Computed values

trimethylsilylated amorphous SiO2 (2.1 OSi(CH3)3 nm⁻², 2.1 OH nm⁻²), etch step (*O)3Si(OH) + HF(g) + NH3(g) → (*O)2SiF(OH) + *OH + NH3(g) (HF breaking the Si-O back bond, with NH3 as the proton's relay), scission of the 1.61 Å bond at the Si with starting Si-O bonds of 1.60, 1.61, 1.62 and 1.65 Å, in-plane cell area 1.45 nm²; transition-state theory on RPBE//r²SCAN+rVV10 (remark: r2SCAN+rVV10 missed its lab check on barriers; a lower path may exist; a proton is already shared or passed in the adsorbed state; one patch of a glass that a learned potential made; one site of one small amorphous model; the products lie above the transition state); log10 of the rate constant in s⁻¹ for reaction from the adsorbed state at 25 °C: -10.9; log10 of the rate constant in s⁻¹ for reaction from the adsorbed state at 250 °C: -0.4
β-Si3N4(0001) slab with 6.0 NH2 and 6.0 NH surface sites per nm², reaction N-H* + SiH2(NMe2)2 → N-SiH2(NMe2)* + HNMe2 (first ligand exchange), cell area 1.50 nm²; transition-state theory on HSE06-D3(BJ)//r²SCAN+rVV10 with a CCSD(T) cluster correction (remark: r2SCAN+rVV10 missed its lab check on barriers; a higher saddle may lie on the way); log10 of the rate constant (s⁻¹) for reaction from the adsorbed state at 100 °C: -4.8; log10 of the rate constant (s⁻¹) for reaction from the adsorbed state at 200 °C: -1.4; log10 of the rate constant (s⁻¹) for reaction from the adsorbed state at 300 °C: 0.8; log10 of the rate constant (s⁻¹) for reaction from the adsorbed state at 400 °C: 2.3
otherwise H-covered diamond(110), reaction B(CH3)3(g) → B(CH3)2* + CH3* (dissociative adsorption) at two bonded surface atoms (bare C and bare C), 1.07 nm² cell; transition-state theory on ωB97M-V//r²SCAN+rVV10 (remark: r2SCAN+rVV10 missed its lab check on barriers; a higher saddle may lie on the way); log10 of the rate constant in s⁻¹ from the adsorbed state at 700 °C: 6.4; log10 of the rate constant in s⁻¹ from the adsorbed state at 900 °C: 7.4; log10 of the rate constant in s⁻¹ from the adsorbed state at 1100 °C: 8.1
otherwise clean GaAs(110) surface, reaction CH3* + H* → CH4(g) (recombinative desorption) at two top atoms that face each other across a trough (Ga-CH3 and As-H), 1.35 nm² supercell; transition-state theory on r²SCAN+rVV10 (remark: this method missed its lab check on barriers); log₁₀ of the first-order rate constant for barrier crossing at 400 °C, in s⁻¹: 4.5; log₁₀ of the first-order rate constant for barrier crossing at 550 °C, in s⁻¹: 6.0; log₁₀ of the first-order rate constant for barrier crossing at 700 °C, in s⁻¹: 7.0
adsorbate-free InP(110), reaction Sb(CH3)3(g) → Sb(CH3)2* + CH3* (dissociative adsorption; Sb(CH3)2 goes to the P atom and CH3 to the In atom) at two top atoms that face each other across a trough (bare In and bare P), cell area 1.47 nm²; transition-state theory on r²SCAN+rVV10 (remark: this method missed its lab check on barriers); log10 of the rate constant (s⁻¹) for reaction from the adsorbed state at 400 °C: 4.0; log10 of the rate constant (s⁻¹) for reaction from the adsorbed state at 550 °C: 5.6; log10 of the rate constant (s⁻¹) for reaction from the adsorbed state at 700 °C: 6.6
amorphous HfO2 with 6.7 × 10¹⁴ OH groups/cm², reaction O-H* + InMe3 → O-InMe2* + CH4 (first ligand exchange), cell area 1.19 nm²; transition-state theory on r²SCAN+rVV10 (remark: this method missed its lab check on barriers; one patch of a glass that a learned potential made); log10 of the rate constant (s⁻¹) for reaction from the adsorbed state at 100 °C: 8.2; log10 of the rate constant (s⁻¹) for reaction from the adsorbed state at 200 °C: 9.1; log10 of the rate constant (s⁻¹) for reaction from the adsorbed state at 300 °C: 9.8; log10 of the rate constant (s⁻¹) for reaction from the adsorbed state at 400 °C: 10.2
amorphous Si2N2O with NH2, OH and NH surface densities of 1.7, 3.4 and 3.4 nm⁻², respectively, etch step (*N)(*O)2Si(NH2) + HCl(g) → (*N)(*O)2SiCl + NH3(g) (HCl replacing NH2), Si site with initial bond lengths Si-O 1.63, 1.64 Å and Si-N 1.71, 1.72 Å, breaking the 1.71 Å bond, 1.18 nm² cell; transition-state theory on HSE06-D3(BJ)//r²SCAN+rVV10 (remark: r2SCAN+rVV10 missed its lab check on barriers; a higher saddle may lie on the way; a proton is already shared or passed in the adsorbed state; its edge-sharing tetrahedra may be unusually reactive; one patch of a glass that a learned potential made; one site of one small amorphous model; the saddle covers only a later part of the step; the surface is metastable, as it has a lower form); log10 of the rate constant in s⁻¹ for reaction from the adsorbed state at 25 °C: 0.3; log10 of the rate constant in s⁻¹ for reaction from the adsorbed state at 250 °C: 5.8; log10 of the rate constant in s⁻¹ for reaction from the adsorbed state at 600 °C: 8.7
clean Si(001)-(2×1) with its surface layer replaced by As, reaction In (adatom) + As (top layer) → In (top layer) + As (adatom) (an adatom's exchange into the top layer), 2.36 nm² supercell; transition-state theory on r²SCAN+rVV10 (remark: not checked against measurements; a higher saddle may lie on the way); log₁₀ of the first-order rate constant for barrier crossing at 400 °C, in s⁻¹: 1.2; log₁₀ of the first-order rate constant for barrier crossing at 600 °C, in s⁻¹: 3.8; log₁₀ of the first-order rate constant for barrier crossing at 800 °C, in s⁻¹: 5.4; log₁₀ of the first-order rate constant for barrier crossing at 1000 °C, in s⁻¹: 6.4
otherwise clean Si(001)-2×1, with its top layer of Ge, reaction SiHCl2* → SiHCl* + Cl* (decomposition of an adsorbed fragment; the group's Cl moves to a surface Ge atom that is three or more bonds from its site, and its Si atom bonds to a surface Ge atom that is two bonds from its site) at the two atoms of one dimer (Ge-SiHCl2 and Ge-H), 2.36 nm² cell; transition-state theory on HSE06-D3(BJ)//r²SCAN+rVV10 (remark: r2SCAN+rVV10 missed its lab check on barriers; the reference surface relaxed to a lower form); log₁₀ of the first-order rate constant for barrier crossing at 400 °C, in s⁻¹: 6.3; log₁₀ of the first-order rate constant for barrier crossing at 600 °C, in s⁻¹: 7.7
bare Ge(100), with buckled dimers (p(2×2)), reaction SiH2Cl2 → SiH2Cl* + Cl* (dissociative adsorption), 1.28 nm² cell; transition-state theory on rev-vdW-DF2//r²SCAN+rVV10 (remark: r2SCAN+rVV10 missed its lab check on barriers; a barrierless path may exist); log10 of the rate constant in s⁻¹ from the adsorbed state at 300 °C: 8.8; log10 of the rate constant in s⁻¹ from the adsorbed state at 400 °C: 9.2
hydroxylated α-Al2O3(0001), with 15.3 bridging OH per nm², reaction O-H* + Pt(MeCp)Me3 → O-Pt(MeCp)Me2* + CH4 (first ligand exchange), cell area 1.37 nm²; transition-state theory on rev-vdW-DF2//r²SCAN+rVV10 (remark: r2SCAN+rVV10 missed its lab check on barriers); log10 of the rate constant (s⁻¹) for reaction from the adsorbed state at 100 °C: -14.7; log10 of the rate constant (s⁻¹) for reaction from the adsorbed state at 200 °C: -9.0; log10 of the rate constant (s⁻¹) for reaction from the adsorbed state at 300 °C: -5.3; log10 of the rate constant (s⁻¹) for reaction from the adsorbed state at 400 °C: -2.7
Si(110) with a single hydrogen atom chemisorbed on each first-layer silicon atom, etch step (*Si)SiF3 → *SiF + SiF2(g) (SiF2 leaving; once the site has reacted with 2 HF), cell area 1.25 nm²; transition-state theory on RPBE//r²SCAN+rVV10 (remark: r2SCAN+rVV10 missed its lab check on barriers; a lower path may exist); base-10 logarithm of the rate constant k (s⁻¹) for crossing the activation barrier at 25 °C: -11.5; base-10 logarithm of the rate constant k (s⁻¹) for crossing the activation barrier at 250 °C: -0.8; base-10 logarithm of the rate constant k (s⁻¹) for crossing the activation barrier at 600 °C: 5.0
hydroxylated ZnO (wurtzite) (0001), 5.6 bridging OH/nm^2, reaction O-ZnMe* + H2O → O-Zn(OH)* + CH4 (co-reactant's ligand exchange; following O-H* + ZnMe2 → O-ZnMe* + CH4; the grafted Zn is bonded to one O and one OH of the surface), 1.08 nm² supercell; transition-state theory on RPBE//r²SCAN+rVV10 (remark: r2SCAN+rVV10 missed its lab check on barriers; a lower path may exist; the barrier may be largely the molecule's release from another site; the polar slab has an unscreened field); log10 of the rate constant in s⁻¹ from the adsorbed state at 400 °C: 3.0
pristine InAs(110) surface, etch step *InBr2 + Br2(g) → *InBr2-Br + Br (on 1 As), where Br is shared with In (Br2 splitting its Br-Br bond; once the site has reacted with 2 Br2), 1.57 nm² supercell; transition-state theory on r²SCAN+rVV10 (remark: not checked against measurements; a higher saddle may lie on the way; a lower path may exist; the saddle covers only a later part of the step; the saddle may be that of another motion); log10 of the barrier-crossing rate constant in s⁻¹ from the initial state, 25 °C: 8.7; log10 of the barrier-crossing rate constant in s⁻¹ from the initial state, 250 °C: 10.2; log10 of the barrier-crossing rate constant in s⁻¹ from the initial state, 600 °C: 11.1
LaF3(0001), ligand transfer F* + AlCl(CH3)2 → Cl* + AlF(CH3)2, which hands Cl to a top La atom (originally bonded to 9 F; already with 2 Cl in place of as many F), 1.33 nm² cell; transition-state theory on HSE06-D3(BJ)//r²SCAN+rVV10 (remark: r2SCAN+rVV10 missed its lab check on barriers; a higher saddle may lie on the way; a lower path may exist; the products lie above the transition state; the saddle may be that of another motion); log10 of the rate constant (s⁻¹) from the adsorbed state at 150 °C: 5.4; log10 of the rate constant (s⁻¹) from the adsorbed state at 250 °C: 6.8; log10 of the rate constant (s⁻¹) from the adsorbed state at 350 °C: 7.8
pristine Al(111) surface, reaction WCl4* → WCl3* + Cl* (further dissociation; following WCl5 → WCl4* + Cl*; the grafted W is bonded to four Al of the surface), 1.10 nm² supercell; transition-state theory on RPBE//r²SCAN+rVV10 (remark: not checked against measurements; a lower path may exist; the saddle may be that of another motion); log₁₀ of the first-order rate constant for barrier crossing at 100 °C, in s⁻¹: 8.7; log₁₀ of the first-order rate constant for barrier crossing at 200 °C, in s⁻¹: 9.7; log₁₀ of the first-order rate constant for barrier crossing at 300 °C, in s⁻¹: 10.4; log₁₀ of the first-order rate constant for barrier crossing at 400 °C, in s⁻¹: 10.9
otherwise H-covered InN(0001), reaction InCH3(g) + NH2* → NH(InH(CH3))* (insertion in a surface bond) at a surface In atom, H on three top atoms in four, a neighbouring In bears H, 1.30 nm² cell; transition-state theory on HSE06-D3(BJ)//r²SCAN+rVV10 (remark: not checked against measurements; a higher saddle may lie on the way; the path was followed in a higher electronic state; the surface rearranged as it relaxed); log10 of the rate constant in s⁻¹ from the adsorbed state at 400 °C: -4.5; log10 of the rate constant in s⁻¹ from the adsorbed state at 550 °C: -1.3; log10 of the rate constant in s⁻¹ from the adsorbed state at 700 °C: 0.9
pristine IrO2(110) surface, etch step *OH + *OH → *O + H2O(g) (H2O forming from OH and a neighbouring OH; once the site has reacted with 2 HBr), 1.20 nm² supercell; transition-state theory on rev-vdW-DF2//r²SCAN+rVV10 (remark: not checked against measurements; the initial surface may have a lower form; the products lie above the transition state); log10 of the barrier-crossing rate constant in s⁻¹ at 25 °C: -25.8; log10 of the barrier-crossing rate constant in s⁻¹ at 250 °C: -8.7; log10 of the barrier-crossing rate constant in s⁻¹ at 600 °C: 0.5
pristine Cu(111) surface, reaction AlMe2* → AlMe* + Me* (further dissociation; following AlMe3 → AlMe2* + Me*; the grafted Al is bonded to three Cu of the surface), 0.88 nm² supercell; transition-state theory on r²SCAN+rVV10 (remark: not checked against measurements); log₁₀ of the first-order rate constant for barrier crossing at 100 °C, in s⁻¹: 5.2; log₁₀ of the first-order rate constant for barrier crossing at 200 °C, in s⁻¹: 6.6; log₁₀ of the first-order rate constant for barrier crossing at 300 °C, in s⁻¹: 7.5; log₁₀ of the first-order rate constant for barrier crossing at 400 °C, in s⁻¹: 8.1
otherwise H-covered Ge(110), reaction F* + H* → HF(g) (recombinative desorption) at two top atoms that face each other across a trough (Ge-F and Sn-H), 1.36 nm² cell; transition-state theory on HSE06-D3(BJ)//r²SCAN+rVV10 with a ωB97M-V cluster correction (remark: r2SCAN+rVV10 missed its lab check on barriers; the products lie above the transition state); log₁₀ of the first-order rate constant for barrier crossing at 300 °C, in s⁻¹: 0.8; log₁₀ of the first-order rate constant for barrier crossing at 400 °C, in s⁻¹: 2.6; log₁₀ of the first-order rate constant for barrier crossing at 500 °C, in s⁻¹: 3.9
pristine Ta(110) surface, reaction Ti(NMe2)4 → Ti(NMe2)3* + NMe2* (dissociative adsorption), 1.23 nm² supercell; transition-state theory on rev-vdW-DF2//r²SCAN+rVV10 (remark: r2SCAN+rVV10 missed its lab check on barriers; its electronic state is in doubt); log10 of the rate constant in s⁻¹ from the adsorbed state at 100 °C: 6.6; log10 of the rate constant in s⁻¹ from the adsorbed state at 200 °C: 7.9; log10 of the rate constant in s⁻¹ from the adsorbed state at 300 °C: 8.7; log10 of the rate constant in s⁻¹ from the adsorbed state at 400 °C: 9.2
otherwise clean GaP(110), reaction AsH2* → AsH* + H* (decomposition of an adsorbed fragment; the group's H moves to a surface P atom that is three or more bonds from its site, and its As atom bonds to a surface P atom that is three or more bonds from its site) at two bonded surface atoms (Ga-AsH2 and P-H), cell area 1.25 nm²; transition-state theory on rev-vdW-DF2//r²SCAN+rVV10 (remark: r2SCAN+rVV10 missed its lab check on barriers; the saddle may be that of another motion); base-10 logarithm of the rate constant in s⁻¹ for crossing the activation barrier at 400 °C: 3.0; base-10 logarithm of the rate constant in s⁻¹ for crossing the activation barrier at 550 °C: 4.8; base-10 logarithm of the rate constant in s⁻¹ for crossing the activation barrier at 700 °C: 6.0
fluorinated bixbyite In2O3(111), with 3.4 F per nm², ligand transfer F* + GaCl3 → Cl* + GaFCl2, which hands Cl to a top In atom (originally bonded to 3 O and 3 F), 1.78 nm² cell; transition-state theory on r²SCAN+rVV10 (remark: this method missed its lab check on barriers; a higher saddle may lie on the way; the products lie above the transition state; the reagent may bind far more strongly at the surface's O); log10 of the rate constant (s⁻¹) from the adsorbed state at 150 °C: -3.4; log10 of the rate constant (s⁻¹) from the adsorbed state at 250 °C: -0.4; log10 of the rate constant (s⁻¹) from the adsorbed state at 350 °C: 1.5
clean GaN(10-10), etch step *NH2 + *NH → *N + NH3(g) (NH3 forming from NH2 and a neighbouring NH; once the site has reacted with 3 HBr), cell area 0.99 nm²; transition-state theory on r²SCAN+rVV10 (remark: not checked against measurements; the initial surface may have a lower form; the products lie above the transition state); base-10 logarithm of the rate constant k (s⁻¹) for crossing the activation barrier at 25 °C: -38.6; base-10 logarithm of the rate constant k (s⁻¹) for crossing the activation barrier at 250 °C: -16.0; base-10 logarithm of the rate constant k (s⁻¹) for crossing the activation barrier at 600 °C: -4.0